Relaxed structures from a DFT study of an O vacancy holding one H in amorphous In-Nb oxide (In:Nb = 5:1)

They can include metastable forms and reference structures, such as a clean host or a free molecule. Learned potentials proposed many of the starting structures, and made any amorphous part.

A periodic cell (HIn50Nb10O99, net moment 1 μB), relaxed in r2SCAN:
160
Lattice="12.9982 0 0 0 12.9982 0 0 0 12.9982" pbc="T T T"
O 5.622 12.319 0.051
In 11.307 12.517 0.212
O 10.292 1.336 0.369
O 2.357 8.993 0.391
In 0.895 7.465 0.589
O 4.296 3.892 0.722
In 8.425 4.141 0.791
O 8.162 12.383 0.811
Nb 3.779 12.695 0.755
Nb 6.839 0.584 1.098
In 5.558 5.761 1.108
O 6.564 7.646 1.183
O 2.157 0.37 1.275
In 1.108 2.095 1.321
In 11.134 8.976 1.343
In 5.236 9.33 1.341
O 10.601 10.962 1.334
O 1.625 5.639 1.399
O 11.982 6.959 1.551
O 9.079 8.527 1.647
O 4.854 1.103 1.659
O 7.552 2.436 1.748
In 12.169 4.893 1.695
O 3.86 11.065 1.745
O 12.401 0.488 1.842
In 8.6 10.677 1.873
O 0.817 10.826 1.961
In 10.884 2.01 2.212
O 10.12 4.107 2.234
O 7.35 5.307 2.297
O 12.674 3.073 2.39
In 4.311 2.952 2.58
In 2.4 9.669 2.626
O 6.649 10.225 2.641
O 1.262 7.897 2.827
O 4.045 8.233 2.849
O 2.349 2.668 3.017
O 4.509 5.211 2.953
In 8.102 7.297 3.005
O 6.962 0.31 3.073
In 2.716 6.357 3.101
In 12.979 12.146 3.309
O 11.365 9.127 3.424
In 12.345 7.385 3.68
In 7.721 2.127 3.9
O 8.91 11.421 3.886
O 9.819 1.782 3.959
O 12.164 5.303 4.05
O 5.651 2.822 4.193
In 6.257 5.066 4.195
O 9.713 6.639 4.298
O 6.527 7.167 4.296
In 6.74 11.643 4.282
In 10.113 4.548 4.378
O 1.706 12.831 4.474
O 3.196 10.31 4.556
In 5.127 8.674 4.694
O 11.529 11.882 4.707
In 1.589 2.061 4.791
In 10.346 10.131 4.895
O 12.545 1.458 4.998
O 8.088 4.03 4.981
O 2.283 5.564 4.984
O 4.882 12.727 5.135
In 9.778 12.989 5.122
Nb 3.137 11.948 5.4
O 0.324 7.565 5.483
O 8.518 8.998 5.618
O 7.822 0.846 5.765
In 5.111 1.694 5.908
In 0.283 5.379 5.9
H 7.199 11.11 5.906
O 5.52 5.049 6.135
O 3.058 1.795 6.261
O 0.74 3.407 6.303
In 9.84 7.425 6.294
O 10.998 3.722 6.369
In 3.662 5.931 6.467
O 4.16 7.935 6.451
Nb 11.928 2.041 6.609
O 11.407 9.144 6.555
O 9.656 11.06 6.768
O 10.375 1.013 6.948
In 7.295 4.481 7.049
O 11.586 6.307 7.078
O 2.897 11.612 7.128
O 8.774 5.933 7.307
Nb 0.148 8.048 7.304
Nb 7.839 9.888 7.305
O 6.197 2.532 7.445
O 1.413 9.324 7.512
In 8.369 1.493 7.68
O 6.13 10.451 7.675
O 1.242 6.526 7.828
O 6.829 8.131 7.831
In 1.881 2.778 7.999
O 3.3 4.555 7.97
O 0.046 1.553 8.052
O 9.33 8.54 8.131
In 10.458 4.856 8.208
O 8.736 3.451 8.335
In 4.891 8.684 8.272
Nb 10.713 10.185 8.279
O 11.861 11.563 8.686
O 12.079 8.672 8.814
In 4.848 3.532 8.921
In 2.177 10.56 8.937
O 8.726 10.794 8.915
O 6.437 5.159 9.118
In 8.045 7.076 9.075
O 3.407 1.935 9.202
O 1.154 3.995 9.566
In 2.243 5.736 9.567
O 1.77 12.4 9.604
O 8.431 0.983 9.686
O 3.938 7.142 9.687
O 3.967 9.827 9.733
In 12.765 0.025 9.97
O 11.407 4.425 10.023
O 9.218 5.666 10.024
O 4.731 12.756 10.07
O 6.16 2.635 10.246
In 7.83 3.989 10.295
O 10.507 9.888 10.326
In 6.585 0.555 10.521
Nb 2.949 0.691 10.583
O 11.603 1.597 10.652
O 1.379 9.542 10.739
O 4.011 4.43 10.839
O 7.076 11.496 10.815
O 1.269 1.414 10.938
In 5.414 6.106 10.917
O 7.027 7.462 10.885
In 12.33 8.91 10.854
Nb 8.893 10.898 10.923
In 12.946 3.191 11.054
In 5.034 11.017 11.193
O 11.409 7.091 11.339
In 9.688 1.541 11.379
Nb 10.607 5.482 11.519
O 1.705 6.605 11.545
In 3.191 8.322 11.476
O 9.84 12.359 11.514
O 9.18 3.537 11.805
O 12.745 11.909 11.859
O 3.836 1.361 12.15
O 3.02 11.875 12.075
In 5.266 2.967 12.152
O 4.943 9.314 12.295
O 8.611 9.703 12.312
O 6.976 1.563 12.395
O 6.613 4.723 12.352
O 11.761 4.468 12.636
In 2.683 4.931 12.643
O 1.277 3.392 12.721
O 4.217 6.555 12.675
In 8.036 7.742 12.7
In 1.224 10.728 12.726
O 9.239 6.015 12.871
O 12.633 9.102 12.908

A periodic cell (HIn50Nb10O99, net moment 1 μB), relaxed in HSE06:
160
Lattice="12.9982 0 0 0 12.9982 0 0 0 12.9982" pbc="T T T"
O 5.6 12.324 0.072
In 11.309 12.5 0.237
O 10.312 1.319 0.354
O 2.349 8.997 0.386
In 0.919 7.461 0.602
O 4.291 3.881 0.718
Nb 3.761 12.704 0.749
In 8.386 4.119 0.764
O 8.131 12.385 0.849
Nb 6.814 0.579 1.112
In 5.559 5.756 1.094
O 6.56 7.645 1.166
O 2.174 0.433 1.276
In 1.131 2.159 1.315
In 5.248 9.343 1.346
O 10.582 10.929 1.305
O 1.739 5.697 1.379
In 11.129 8.958 1.36
O 12.015 6.956 1.565
O 9.075 8.515 1.633
O 4.846 1.104 1.657
O 7.546 2.413 1.748
In 12.025 4.905 1.683
O 3.846 11.088 1.736
O 12.391 0.485 1.861
In 8.607 10.679 1.891
O 0.826 10.843 1.974
In 10.885 2 2.194
O 10.075 4.096 2.245
O 12.644 3.107 2.312
O 7.351 5.305 2.275
In 4.307 2.95 2.572
In 2.41 9.689 2.623
O 6.662 10.241 2.622
O 1.289 7.914 2.834
O 4.533 5.212 2.94
O 4.057 8.264 2.853
O 2.346 2.7 3.03
In 8.095 7.282 2.978
O 6.935 0.299 3.091
In 2.76 6.383 3.095
In 0.017 12.179 3.321
O 11.312 9.072 3.443
In 12.409 7.405 3.68
O 9.807 1.747 3.911
In 7.716 2.106 3.898
O 8.933 11.4 3.9
O 12.127 5.337 4.051
O 5.643 2.814 4.183
In 6.275 5.058 4.171
O 9.633 6.622 4.327
O 6.526 7.158 4.261
In 6.753 11.627 4.284
In 10.088 4.569 4.388
O 1.716 12.862 4.499
O 3.151 10.337 4.551
In 5.158 8.667 4.706
O 11.543 11.879 4.691
In 1.602 2.086 4.802
In 10.371 10.136 4.926
O 12.567 1.496 4.986
O 8.082 4.006 4.965
O 2.299 5.62 4.982
In 9.802 -0.001 5.092
O 4.843 12.751 5.17
Nb 3.124 11.945 5.409
O 0.316 7.568 5.509
O 8.505 9.008 5.658
O 7.879 0.857 5.774
In 5.084 1.716 5.905
In 0.279 5.407 5.881
H 7.176 11.158 5.918
O 5.548 5.056 6.105
O 3.052 1.888 6.274
O 0.735 3.454 6.291
In 9.822 7.419 6.302
O 10.986 3.718 6.358
In 3.703 5.918 6.445
O 4.197 7.917 6.466
Nb 11.945 2.064 6.589
O 11.397 9.137 6.58
O 9.663 11.025 6.805
O 10.419 1.011 6.918
In 7.294 4.458 7.036
O 11.565 6.306 7.069
O 2.87 11.605 7.122
O 8.763 5.919 7.309
Nb 0.125 8.051 7.326
Nb 7.86 9.864 7.324
O 6.17 2.545 7.431
O 1.367 9.329 7.543
O 6.158 10.429 7.646
In 8.425 1.472 7.673
O 1.188 6.553 7.877
O 6.841 8.143 7.894
O 0.057 1.599 8.012
In 1.881 2.82 7.992
O 3.319 4.59 7.978
O 9.325 8.527 8.148
In 10.458 4.85 8.194
O 8.738 3.435 8.302
In 4.902 8.688 8.278
Nb 10.712 10.173 8.31
O 11.844 11.548 8.712
O 12.059 8.664 8.831
In 4.844 3.52 8.927
In 2.177 10.555 8.945
O 8.735 10.772 8.939
O 6.445 5.126 9.119
In 8.052 7.048 9.084
O 3.389 1.937 9.202
O 1.178 4.015 9.569
In 2.246 5.765 9.56
O 1.773 12.389 9.62
O 8.431 1.011 9.688
O 3.953 7.15 9.7
O 3.972 9.836 9.724
O 11.399 4.405 10.008
O 9.214 5.626 10.01
In 12.778 12.986 10.006
O 4.734 12.764 10.091
O 6.157 2.623 10.25
In 7.84 3.936 10.253
O 10.514 9.886 10.345
In 6.595 0.554 10.534
Nb 2.95 0.7 10.579
O 11.633 1.584 10.633
O 1.367 9.536 10.747
O 4.037 4.42 10.841
O 7.082 11.503 10.824
O 1.28 1.408 10.931
In 5.425 6.084 10.906
O 7.043 7.41 10.893
In 12.325 8.878 10.867
Nb 8.891 10.886 10.927
In 12.964 3.19 11.029
In 5.033 11.029 11.2
O 11.4 7.051 11.314
In 9.73 1.523 11.365
Nb 10.594 5.46 11.494
O 1.732 6.612 11.533
In 3.204 8.316 11.485
O 9.826 12.341 11.526
O 9.158 3.499 11.785
O 12.747 11.908 11.893
O 3.826 1.361 12.132
O 3.001 11.89 12.094
In 5.262 2.961 12.152
O 4.922 9.342 12.308
O 8.59 9.674 12.271
O 6.929 1.544 12.415
O 6.61 4.699 12.386
O 11.731 4.464 12.619
In 2.705 4.943 12.628
O 4.249 6.55 12.649
O 1.281 3.422 12.696
In 8.036 7.722 12.697
In 1.22 10.709 12.722
O 9.24 5.992 12.847
O 12.622 9.067 12.919

A periodic cell (HIn50Nb10O99, charge -1), relaxed in r2SCAN:
160
Lattice="12.9982 0 0 0 12.9982 0 0 0 12.9982" pbc="T T T"
O 5.592 12.262 0.097
In 11.288 12.461 0.248
O 10.218 1.268 0.385
O 2.318 8.944 0.428
In 0.843 7.419 0.593
O 4.306 3.875 0.747
In 8.392 4.118 0.78
Nb 3.745 12.688 0.773
O 8.078 12.263 0.914
Nb 6.815 0.543 1.128
In 5.547 5.763 1.114
O 6.502 7.668 1.191
O 2.146 0.4 1.312
In 11.071 8.984 1.313
In 1.105 2.129 1.357
O 1.636 5.622 1.385
In 5.207 9.382 1.434
O 10.507 10.958 1.404
O 11.916 6.939 1.53
O 4.847 1.075 1.682
In 12.108 4.881 1.669
O 9.019 8.55 1.67
O 3.76 11.051 1.749
O 12.39 0.497 1.832
O 7.557 2.389 1.754
O 0.766 10.869 1.839
In 8.546 10.675 2.144
In 10.857 1.999 2.176
O 10.09 4.104 2.184
O 7.347 5.315 2.295
O 12.63 3.077 2.378
In 4.312 2.943 2.614
In 2.264 9.636 2.61
O 1.202 7.826 2.793
O 4.499 5.297 2.945
O 6.587 10.142 2.867
O 2.33 2.767 3.028
In 8.162 7.252 3.026
O 3.996 8.368 3.007
O 6.914 0.288 3.122
In 2.7 6.37 3.11
In 0.156 12.212 3.291
O 11.353 9.083 3.392
In 12.299 7.331 3.671
In 7.651 2.131 3.933
O 9.821 1.901 3.958
O 12.165 5.253 4.037
O 8.818 11.425 4.12
O 5.644 2.909 4.192
In 6.235 5.086 4.197
O 9.761 6.551 4.285
O 6.586 7.204 4.315
O 1.883 0.023 4.379
In 10.121 4.431 4.363
In 6.572 11.78 4.506
O 1.704 10.312 4.577
O 4.466 10.921 4.556
O 11.572 11.963 4.579
In 5.327 8.814 4.694
In 1.674 2.134 4.857
In 10.56 10.174 4.92
O 8.081 4.04 4.98
O 2.275 5.545 4.978
In 9.843 0.063 5.072
O 12.606 1.458 5.057
Nb 2.846 11.565 5.258
O 0.318 7.518 5.472
O 8.809 8.986 5.527
O 7.91 0.802 5.711
In 5.042 1.366 5.926
In 0.264 5.37 5.895
O 6.507 10.158 5.907
O 5.56 5.165 6.156
In 9.915 7.358 6.273
O 3.077 2.121 6.372
O 0.679 3.437 6.363
O 10.96 3.71 6.375
In 3.662 5.91 6.431
O 4.268 7.934 6.405
Nb 11.949 2.05 6.645
O 11.583 9.178 6.597
O 9.813 10.999 6.788
O 10.398 1.001 6.957
In 7.293 4.426 7.018
O 11.577 6.286 7.093
Nb 8.022 9.95 7.092
O 2.875 11.517 7.056
O 8.667 5.998 7.316
Nb 0.219 8.041 7.297
H 7.529 11.687 7.301
O 6.217 2.52 7.396
O 1.598 9.174 7.609
In 8.341 1.435 7.659
O 1.239 6.454 7.8
In 1.885 2.82 8.035
O 3.336 4.633 8.034
O 0.048 1.563 8.106
O 9.395 8.515 8.056
In 10.41 4.858 8.204
O 6.817 8.726 8.157
O 8.743 3.433 8.315
In 4.762 8.527 8.308
Nb 10.83 10.148 8.341
O 11.994 11.534 8.666
In 4.882 3.485 8.849
O 12.168 8.595 8.842
In 2.232 10.583 8.94
In 8.021 7.188 9.046
O 8.894 10.737 8.954
O 6.418 5.18 9.11
O 3.418 1.951 9.259
O 1.143 3.995 9.606
In 2.224 5.734 9.58
O 4.083 9.906 9.646
O 1.797 12.408 9.602
O 8.447 0.981 9.681
O 3.914 7.153 9.734
In 12.781 0.022 9.986
O 11.363 4.401 10.012
O 9.197 5.716 9.996
O 4.749 12.747 10.1
In 7.84 3.997 10.243
O 6.172 2.639 10.252
O 10.667 9.896 10.364
In 6.61 0.539 10.505
Nb 2.955 0.696 10.609
O 11.601 1.581 10.678
O 1.461 9.534 10.765
O 7.114 11.467 10.811
O 4.007 4.403 10.864
In 5.411 6.043 10.919
O 6.982 7.428 10.87
In 12.418 8.835 10.872
Nb 8.945 10.852 10.891
O 1.27 1.401 10.964
In 12.921 3.179 11.069
In 5.073 11.01 11.23
O 11.447 7.04 11.346
In 9.682 1.513 11.384
Nb 10.575 5.47 11.503
O 1.685 6.595 11.543
O 9.848 12.331 11.537
In 3.2 8.285 11.569
O 9.146 3.518 11.784
O 12.734 11.911 11.867
O 3.007 11.883 12.082
O 3.838 1.351 12.185
In 5.269 2.949 12.157
O 8.698 9.566 12.189
O 6.953 1.495 12.408
O 6.603 4.711 12.389
O 4.91 9.333 12.36
O 11.719 4.428 12.614
In 2.685 4.901 12.647
O 1.258 3.388 12.727
O 4.205 6.541 12.665
In 7.971 7.722 12.707
In 1.224 10.728 12.713
O 9.208 6.012 12.852
O 12.614 9.082 12.921

A periodic cell (HIn50Nb10O99, charge -1), relaxed in HSE06:
160
Lattice="12.9982 0 0 0 12.9982 0 0 0 12.9982" pbc="T T T"
O 5.58 12.273 0.12
In 11.304 12.461 0.252
O 10.265 1.27 0.361
O 2.317 8.949 0.428
In 0.876 7.408 0.604
O 4.302 3.87 0.753
In 8.355 4.103 0.766
Nb 3.732 12.701 0.766
O 8.076 12.318 0.961
In 5.546 5.77 1.109
Nb 6.789 0.558 1.151
O 6.508 7.673 1.161
O 2.161 0.454 1.3
In 11.093 8.964 1.336
In 1.119 2.182 1.366
O 1.756 5.676 1.371
In 5.219 9.392 1.424
O 10.519 10.929 1.353
O 11.959 6.929 1.544
O 4.831 1.084 1.676
In 11.962 4.885 1.656
O 9.041 8.535 1.653
O 3.758 11.075 1.742
O 7.55 2.367 1.761
O 0.781 10.882 1.849
O 12.384 0.491 1.855
In 8.582 10.678 2.095
In 10.851 1.976 2.177
O 10.036 4.08 2.2
O 12.591 3.106 2.309
O 7.347 5.325 2.278
In 4.304 2.942 2.614
In 2.285 9.656 2.601
O 1.239 7.841 2.801
O 6.635 10.156 2.782
O 4.519 5.315 2.939
In 8.139 7.263 3
O 4.018 8.398 3.006
O 2.326 2.772 3.055
In 2.739 6.389 3.112
O 6.853 0.28 3.156
In 0.167 12.226 3.299
O 11.343 9.046 3.412
In 12.372 7.344 3.67
O 9.791 1.838 3.924
In 7.629 2.098 3.956
O 12.121 5.286 4.046
O 8.842 11.41 4.088
O 5.652 2.934 4.16
In 6.256 5.079 4.174
O 9.669 6.527 4.298
O 6.563 7.213 4.276
O 1.886 0.006 4.398
In 10.086 4.452 4.373
In 6.615 11.676 4.421
O 1.798 10.309 4.577
O 4.52 10.924 4.564
O 11.574 11.95 4.571
In 5.292 8.777 4.738
In 1.687 2.117 4.877
In 10.581 10.166 4.94
O 12.626 1.48 5.05
O 8.075 4.01 4.983
O 2.28 5.605 4.987
In 9.841 0.046 5.069
Nb 2.901 11.575 5.255
O 0.299 7.522 5.506
O 8.843 8.984 5.532
O 7.935 0.801 5.746
In 0.249 5.392 5.891
O 6.547 10.108 5.87
In 5.014 1.352 5.98
O 5.585 5.189 6.125
In 9.884 7.334 6.264
O 3.05 2.154 6.4
O 0.667 3.473 6.359
O 10.949 3.706 6.365
In 3.692 5.886 6.42
O 4.27 7.916 6.446
Nb 11.96 2.069 6.624
O 11.59 9.206 6.63
O 9.8 10.979 6.805
O 10.428 1.008 6.931
In 7.278 4.413 7.012
O 2.902 11.494 7.036
O 11.541 6.288 7.082
Nb 8.031 9.918 7.088
O 8.648 5.984 7.323
Nb 0.19 8.058 7.324
H 7.519 11.623 7.289
O 6.191 2.55 7.414
O 1.536 9.206 7.628
In 8.386 1.44 7.662
O 1.175 6.488 7.859
In 1.868 2.847 8.04
O 3.344 4.665 8.049
O 0.043 1.593 8.073
O 9.388 8.506 8.053
O 6.822 8.706 8.147
In 10.405 4.853 8.194
O 8.744 3.431 8.296
In 4.783 8.515 8.339
Nb 10.814 10.143 8.359
O 11.946 11.532 8.699
In 4.868 3.485 8.876
O 12.14 8.599 8.863
In 2.249 10.584 8.943
In 8.028 7.176 9.044
O 8.883 10.715 8.964
O 6.416 5.159 9.123
O 3.399 1.956 9.267
O 1.159 4.008 9.62
In 2.213 5.76 9.577
O 4.096 9.922 9.631
O 1.801 12.402 9.602
O 8.438 1.014 9.687
O 3.925 7.161 9.752
O 11.352 4.391 9.999
O 9.19 5.693 9.986
In 12.793 12.996 10.006
O 4.75 12.76 10.119
In 7.844 3.964 10.213
O 6.167 2.639 10.268
O 10.648 9.886 10.378
In 6.611 0.553 10.529
Nb 2.955 0.705 10.608
O 11.628 1.574 10.665
O 1.456 9.527 10.773
O 7.116 11.491 10.813
O 4.028 4.397 10.877
In 5.424 6.032 10.919
O 7 7.402 10.862
In 12.404 8.828 10.885
Nb 8.937 10.853 10.888
O 1.278 1.392 10.958
In 12.933 3.18 11.063
In 5.077 11.026 11.232
O 11.433 7.017 11.321
In 9.718 1.508 11.37
Nb 10.562 5.462 11.475
O 1.709 6.594 11.54
O 9.834 12.321 11.535
In 3.206 8.277 11.582
O 9.12 3.492 11.772
O 12.739 11.9 11.883
O 2.992 11.899 12.096
O 3.83 1.353 12.169
In 5.263 2.95 12.168
O 8.642 9.577 12.167
O 6.902 1.492 12.434
O 6.596 4.704 12.424
O 4.887 9.362 12.362
O 11.694 4.434 12.594
In 2.707 4.905 12.637
O 4.235 6.544 12.644
O 1.261 3.41 12.718
In 7.982 7.713 12.693
In 1.226 10.713 12.713
O 9.212 5.999 12.83
O 12.618 9.043 12.93

A periodic cell (HIn50Nb10O99, charge +1), relaxed in r2SCAN:
160
Lattice="12.9982 0 0 0 12.9982 0 0 0 12.9982" pbc="T T T"
O 5.549 12.353 0.01
In 11.179 12.456 0.178
O 10.069 1.23 0.366
O 2.344 9.015 0.401
In 0.877 7.505 0.587
O 4.277 3.918 0.67
In 8.395 4.143 0.724
O 7.979 12.162 0.841
Nb 3.73 12.715 0.783
Nb 6.82 0.555 1.041
In 5.542 5.768 1.063
O 6.565 7.635 1.224
O 2.143 0.437 1.344
In 1.079 2.147 1.251
In 11.052 8.991 1.312
O 1.636 5.684 1.369
O 10.507 10.981 1.432
O 11.966 6.971 1.527
In 5.274 9.364 1.471
O 4.883 1.128 1.623
In 12.139 4.906 1.65
O 12.352 0.52 1.708
O 7.53 2.424 1.665
O 8.994 8.595 1.667
O 3.864 11.121 1.8
O 0.848 10.836 1.948
In 10.834 2.031 2.083
In 8.516 10.664 2.114
O 10.091 4.112 2.154
O 12.629 3.076 2.346
O 7.328 5.278 2.268
In 4.277 2.979 2.517
In 2.427 9.706 2.669
O 1.283 7.929 2.827
O 4.506 5.247 2.914
O 4.068 8.286 2.926
O 6.996 0.308 3.031
O 2.309 2.768 2.954
In 8.126 7.235 2.974
In 2.726 6.389 3.089
O 6.488 10.147 3.053
In 0.038 12.252 3.187
O 11.323 9.058 3.392
In 12.378 7.361 3.636
In 7.685 2.151 3.805
O 9.807 1.869 3.891
O 12.164 5.282 4.021
O 5.635 2.833 4.098
O 8.847 11.409 4.064
In 6.248 5.094 4.16
O 9.706 6.531 4.246
In 10.118 4.447 4.321
O 6.588 7.187 4.33
O 1.753 12.914 4.333
In 6.74 11.9 4.52
O 3.373 10.38 4.606
O 11.56 11.947 4.573
In 1.525 2.163 4.716
In 5.278 8.794 4.692
O 8.064 3.987 4.944
O 2.249 5.514 4.928
In 10.514 10.169 4.878
In 9.847 0.071 5.014
O 12.524 1.466 4.99
O 4.89 12.869 5.236
Nb 3.119 12.061 5.366
O 0.309 7.567 5.466
O 8.699 8.902 5.512
O 7.814 0.671 5.692
In 5.003 1.905 5.872
In 0.273 5.397 5.882
O 6.479 10.361 5.975
O 5.47 4.845 6.069
O 2.976 1.888 6.199
In 9.939 7.311 6.213
O 0.672 3.422 6.296
O 10.934 3.709 6.347
O 4.348 7.766 6.298
In 3.665 5.848 6.379
O 11.484 9.188 6.541
Nb 11.904 2.055 6.603
O 9.644 10.992 6.707
O 10.338 1.006 6.887
In 7.284 4.428 7.004
O 2.596 11.875 7.04
O 11.583 6.269 7.072
Nb 7.987 9.786 7.05
O 8.667 5.968 7.259
Nb 0.189 8.088 7.291
O 6.218 2.474 7.427
O 1.448 9.349 7.527
In 8.331 1.445 7.619
H 4.109 10.179 7.554
O 1.25 6.534 7.776
O 3.279 4.528 7.928
In 1.842 2.779 7.979
O 9.343 8.46 7.978
O 6.756 8.604 8.037
O 12.99 1.576 8.063
In 10.398 4.854 8.19
In 4.646 8.637 8.228
O 8.718 3.42 8.294
Nb 10.736 10.166 8.27
O 11.815 11.59 8.633
O 12.079 8.646 8.789
O 8.675 10.712 8.807
In 4.816 3.52 8.907
In 2.334 10.581 8.916
O 6.409 5.166 9.041
In 7.969 7.129 8.994
O 3.38 1.914 9.166
O 1.121 4.006 9.536
In 2.21 5.745 9.526
O 8.384 0.913 9.613
O 3.919 7.098 9.571
O 1.76 12.359 9.65
In 12.74 0 9.984
O 11.36 4.42 9.992
O 9.181 5.708 9.957
O 3.936 9.739 10.025
O 4.669 12.7 10.069
O 6.148 2.635 10.219
In 7.809 4.016 10.242
O 10.5 9.865 10.247
In 6.528 0.529 10.445
Nb 2.92 0.694 10.575
O 11.552 1.563 10.687
O 1.33 9.573 10.736
O 7.023 11.461 10.739
O 3.993 4.423 10.801
In 5.372 6.091 10.844
O 6.971 7.436 10.819
In 12.332 8.906 10.838
Nb 8.829 10.846 10.823
O 1.227 1.413 10.907
In 12.89 3.186 11.002
In 9.601 1.504 11.337
O 11.406 7.084 11.31
In 5.026 11.006 11.315
Nb 10.567 5.497 11.478
O 1.716 6.635 11.507
In 3.218 8.342 11.539
O 9.759 12.304 11.465
O 9.15 3.531 11.745
O 12.662 11.888 11.854
O 3.802 1.392 12.131
In 5.265 2.954 12.128
O 2.964 11.911 12.136
O 8.637 9.609 12.165
O 7.011 1.487 12.322
O 6.596 4.713 12.317
O 5.034 9.319 12.458
O 11.695 4.466 12.605
In 2.657 4.958 12.6
O 4.22 6.569 12.613
O 1.227 3.441 12.664
In 7.937 7.742 12.652
In 1.184 10.725 12.689
O 9.188 6.042 12.824
O 12.577 9.118 12.914

A periodic cell (HIn50Nb10O99, charge +1), relaxed in HSE06:
160
Lattice="12.9982 0 0 0 12.9982 0 0 0 12.9982" pbc="T T T"
O 5.52 12.347 0.048
In 11.177 12.448 0.214
O 10.124 1.244 0.331
O 2.334 9.021 0.395
In 0.896 7.507 0.611
O 4.271 3.913 0.664
In 8.356 4.117 0.693
Nb 3.698 12.725 0.781
O 7.949 12.187 0.9
In 5.547 5.763 1.043
Nb 6.774 0.554 1.065
In 1.109 2.229 1.244
O 6.569 7.633 1.198
O 2.136 0.5 1.316
O 1.774 5.756 1.336
In 11.054 8.987 1.346
O 10.483 10.96 1.419
O 11.994 6.968 1.546
In 5.29 9.377 1.483
O 4.852 1.131 1.627
In 11.969 4.921 1.637
O 7.524 2.399 1.663
O 8.996 8.597 1.67
O 12.322 0.502 1.76
O 3.836 11.151 1.804
O 0.853 10.848 1.971
In 10.834 2.013 2.082
In 8.514 10.664 2.129
O 10.035 4.09 2.171
O 7.328 5.276 2.246
O 12.594 3.115 2.252
In 4.274 2.989 2.513
In 2.436 9.725 2.671
O 1.306 7.945 2.837
O 4.532 5.252 2.9
In 8.118 7.224 2.942
O 4.081 8.312 2.925
O 2.309 2.791 2.971
O 6.943 0.314 3.063
In 2.771 6.417 3.082
O 6.492 10.152 3.056
In 0.057 12.265 3.215
O 11.294 9.021 3.424
In 12.43 7.377 3.64
In 7.68 2.142 3.793
O 9.787 1.824 3.86
O 12.131 5.314 4.024
O 5.624 2.829 4.096
In 6.267 5.095 4.135
O 8.856 11.402 4.076
In 10.097 4.466 4.337
O 9.637 6.513 4.264
O 6.587 7.191 4.288
O 1.772 12.91 4.357
In 6.756 11.9 4.543
O 3.37 10.375 4.607
O 11.563 11.936 4.579
In 1.555 2.153 4.729
In 5.298 8.784 4.692
O 8.061 3.963 4.93
O 2.269 5.591 4.931
In 10.527 10.167 4.909
In 9.856 0.067 5.003
O 12.55 1.492 4.965
O 4.889 12.852 5.267
Nb 3.13 12.038 5.373
O 0.29 7.58 5.492
O 8.707 8.904 5.543
O 7.835 0.654 5.715
In 5.013 1.884 5.863
In 0.277 5.422 5.866
O 5.508 4.883 6.04
O 6.507 10.359 5.987
O 2.996 1.938 6.204
In 9.915 7.298 6.213
O 0.685 3.457 6.265
O 10.938 3.712 6.33
O 4.384 7.771 6.301
In 3.71 5.853 6.361
Nb 11.923 2.075 6.568
O 11.482 9.206 6.575
O 9.638 10.97 6.743
O 10.367 1.023 6.854
In 7.284 4.413 6.989
O 2.618 11.842 7.029
O 11.557 6.271 7.057
Nb 7.999 9.777 7.066
O 8.659 5.954 7.261
Nb 0.159 8.096 7.312
O 6.204 2.486 7.41
In 8.366 1.431 7.615
O 1.405 9.35 7.565
H 4.07 10.16 7.6
O 1.194 6.555 7.811
O 3.301 4.554 7.918
O 0.009 1.622 8
In 1.85 2.817 7.958
O 9.337 8.451 7.986
O 6.766 8.611 8.053
In 10.402 4.848 8.176
In 4.661 8.635 8.238
O 8.724 3.407 8.259
Nb 10.728 10.154 8.302
O 11.796 11.568 8.671
O 12.052 8.635 8.809
O 8.681 10.692 8.835
In 4.815 3.509 8.904
O 6.419 5.132 9.035
In 7.976 7.115 8.987
In 2.312 10.548 8.961
O 3.367 1.917 9.159
O 1.15 4.023 9.524
In 2.217 5.774 9.505
O 3.951 7.087 9.543
O 8.382 0.942 9.617
O 1.771 12.35 9.649
O 9.176 5.676 9.939
O 11.356 4.404 9.975
In 12.76 12.953 10.027
O 3.92 9.727 10.066
O 4.675 12.707 10.09
O 6.146 2.624 10.215
In 7.818 3.97 10.197
O 10.493 9.857 10.272
In 6.538 0.533 10.466
Nb 2.927 0.703 10.56
O 11.588 1.558 10.631
O 4.021 4.412 10.796
In 5.387 6.071 10.815
O 6.988 7.397 10.807
O 1.283 9.584 10.752
Nb 8.823 10.84 10.832
O 7.027 11.474 10.757
O 1.24 1.404 10.89
In 12.312 8.876 10.857
In 12.917 3.185 10.966
In 9.662 1.492 11.308
O 11.395 7.046 11.292
In 5.022 11.019 11.329
Nb 10.552 5.477 11.45
O 1.762 6.65 11.475
O 9.746 12.287 11.479
In 3.247 8.333 11.57
O 9.124 3.494 11.718
O 12.662 11.898 11.901
O 3.792 1.391 12.105
In 5.254 2.954 12.121
O 8.597 9.596 12.14
O 2.943 11.918 12.154
O 6.593 4.694 12.342
O 6.931 1.476 12.354
O 5.024 9.352 12.488
O 1.237 3.477 12.626
O 11.658 4.464 12.586
In 2.683 4.978 12.571
O 4.264 6.572 12.572
In 7.938 7.722 12.635
In 1.174 10.71 12.692
O 9.185 6.02 12.8
O 12.563 9.086 12.933
